r2SCAN+rVV10 run on Fd-3m La2Zr2O7(110) on Fm-3m Au(111) (remark: this method missed its lab check) finished: static dielectric constant κ of the film's parent bulk crystal perpendicular to the interface = 28.1, electronic contribution to the film material's bulk dielectric constant along the normal = 4.48
r2SCAN+rVV10 with HSE06 band edges run on As2Te3 (001) covered by Pt2Si (101) (remark: this method failed a lab check: a barrier's change between two metals on one substrate) finished: electron injection barrier = 0.20 eV, hole injection barrier = 0.47 eV
r2SCAN+rVV10 run on I-42d CdSiAs2(110) on F-43m GaAs(110) finished: interfacial work of separation = 1.51 J m-2, shortest interatomic distance across the interface = 2.40 Å, potential step due to the interface dipole = -0.09 eV
r2SCAN with HSE06 band edges run on Re on CdTe(001) (remark: this method failed a lab check: a barrier's change between two contacts on one III–V crystal; this method failed a lab check: a barrier's change between two nitrides or other such compounds on Si or Ge) finished: electron injection barrier = 0.69 eV, hole injection barrier = 0.55 eV
r2SCAN+rVV10 run on PdSe2 (001) deposited on HfGeTe4 (010) finished: interfacial work of separation = 0.25 J m-2, shortest interatomic distance across the interface = 3.26 Å, interfacial dipole shift = -0.02 eV
DFT-r2SCAN run on film of Bi on ZnS (110) finished: interfacial energy per unit area (γ_int) = 0.86 J m-2
r2SCAN+rVV10 run on Pt2Si (101) deposited on AlP (110) finished: shortest interatomic distance across the interface = 2.32 Å, interfacial dipole shift = 0.08 eV
HSE06+SOC run on Al0.5625In0.4375As/Ga0.6875In0.3125As heterojunction, coherently strained to (001)-oriented InP finished: conduction band offset (second layer relative to the first layer) = -0.576 eV, valence band offset (first layer relative to the second layer) = -0.363 eV, calculated band gap of the first layer = 1.528 eV, calculated band gap of the second layer = 0.589 eV
r2SCAN+rVV10 with HSE06 band edges run on CsAgO (101) covered by ScAl3 (111) (remark: this method failed a lab check: a barrier's change between two metals on one substrate) finished: electron injection barrier = 0.44 eV, hole injection barrier = 2.30 eV
a dielectric-dependent hybrid+SOC run on β-Ga1.75Al0.25O3/β-Al0.5In0.25Ga1.25O3 heterojunction, coherently strained to (−201)-oriented β-Ga2O3 finished: conduction band offset (second layer relative to the first layer) = 0.096 eV, calculated band gap of the first layer = 5.247 eV, calculated band gap of the second layer = 5.183 eV
r2SCAN+rVV10 run on Ta5Ge3 (101) deposited on PtCoO2 (0001) finished: interfacial work of separation = 6.34 J m-2, shortest interatomic distance across the interface = 2.50 Å, ΔΦ (film relative to the substrate) = -1.25 eV
DFT-r2SCAN run on amorphous Al2O3/Zr3In interface (remark: a learned potential made the glass) finished: work function Φ of the detached electrode = 3.539 eV, work of separation with slabs frozen at the interface geometry = 1.934 J m-2
r2SCAN+rVV10 run on Im-3m W(110) on P63mc AlN(11-20) (remark: this method failed a lab check: work of separation) finished: interfacial work of separation = 2.53 J m-2
HSE06+SOC run on Al0.5625Ga0.4375As0.25Sb0.75/InAs heterojunction, coherently strained to (001)-oriented GaSb finished: conduction band offset (second layer relative to the first layer) = -1.202 eV, valence band offset (first layer relative to the second layer) = 0.296 eV, calculated band gap of the first layer = 1.169 eV, calculated band gap of the second layer = 0.263 eV
DFT-r2SCAN run on N in place of Si at the interface of NiSi2(110) on Si(110), 1.59×10¹⁴ per cm² (remark: another sort of site lies lower; a lone dopant may differ; an idealized interface; this method failed its lab check) finished: E(interstitial at interface) − E(main interface site) = -1.02 eV, energy difference, bulk interstitial in NiSi2 minus principal interface site = 1.10 eV, energy difference ΔE (Si site in the bulk-like region of NiSi2 minus main interfacial site) = 1.55 eV
r2SCAN+rVV10 with HSE06 band edges run on Si (111)/MgGeO3 (11-1) heterointerface finished: valence band offset (film relative to the substrate) = 3.39 eV, conduction band offset (film relative to the substrate) = -0.08 eV
DFT-r2SCAN run on (212)-oriented NiSi contact on (001)-oriented silicon, with tin substituted for silicon at the interface, sheet concentration of 0.56×10¹⁴ atoms/cm² (remark: an idealized interface; this method failed its lab check) finished: dopant-induced shift of the electron Schottky barrier = -0.02 eV
DFT-r2SCAN run on crystalline Hf3MoN4 on amorphous Al2O3 with 7 O/nm² between them (remark: a learned potential made the glass) finished: work function Φ of the detached electrode = 5.338 eV
r2SCAN with HSE06 band edges run on Al3W on amorphous Al2O3 (remark: a learned potential made the glass; doubtful) finished: hole injection barrier = 4.553 eV
r2SCAN with HSE06 band edges run on TiC on α-Ga2O3(11-20) (remark: this method failed its lab check) finished: electron injection barrier = -0.19 eV, hole injection barrier = 4.82 eV
r2SCAN+rVV10 run on BaSiO3 (001) deposited on TiO2 (101) [P4_2/mnm] finished: interfacial work of separation = 1.20 J m-2, shortest interatomic distance across the interface = 2.05 Å, interfacial dipole shift = -2.84 eV
r2SCAN+rVV10 run on YB2 (10-10) deposited on AgScSe2 (10-10) finished: shortest interatomic distance across the interface = 1.99 Å, interfacial dipole shift = -0.99 eV
r2SCAN+rVV10 run on Sb(0001) on Pt2Si(101) (ThH2 structure) (remark: this method failed its lab check) finished: interfacial work of separation = 1.38 J m-2, work of adhesion (lesser of the work of separation and twice the metal surface energy) = 0.60 J m-2, contact angle θ = 0 °
r2SCAN+rVV10 run on Y2O3 (110) deposited on PbSe (110) finished: interfacial work of separation = 0.75 J m-2, shortest interatomic distance across the interface = 2.26 Å, interfacial dipole shift = -1.14 eV
r2SCAN+rVV10 with HSE06 band edges run on interface between Pt (111) and LaAlO3 (10−14) finished: electron injection barrier = 2.44 eV
r2SCAN with hybrid band edges run on amorphous Zr0.6Tm0.4O1.8 on InP (remark: a learned potential made the glass; this method failed its lab check; 4f levels left out) finished: conduction band discontinuity (insulator relative to the semiconductor) = 2.304 eV, valence band discontinuity (hole barrier) = 2.303 eV
r2SCAN with HSE06 band edges run on amorphous ZrO2/crystalline Al3W interface, with 4.5 interfacial O atoms per nm² (remark: a learned potential made the glass; doubtful) finished: hole injection barrier = 4.211 eV
r2SCAN+rVV10 with HSE06 band edges run on YF3 (010)/CuGaSe2 (110) heterointerface finished: valence band offset (film relative to the substrate) = -5.43 eV, conduction band offset (film relative to the substrate) = 3.52 eV
r2SCAN+rVV10 run on Mg(0001) on Nb2O5(111) (B-type pentoxide structure) finished: interlayer distance at the interface = 1.04 Å
r2SCAN+rVV10 with HSE06 band edges run on Im-3m Ta(110) on Pnma AlO2H(100) (remark: this method failed a lab check: a barrier's change between two metals on one substrate) finished: electron injection barrier = 2.95 eV, hole injection barrier = 4.90 eV
r2SCAN+rVV10 run on Mn5Ge3 (10-10) deposited on BeSe (110) finished: shortest interatomic distance across the interface = 2.26 Å, interfacial dipole shift = 0.23 eV
r2SCAN with HSE06 band edges run on TiIr on CdSe(000-1) (remark: this method failed its lab check) finished: electron injection barrier = 0.15 eV, hole injection barrier = 1.27 eV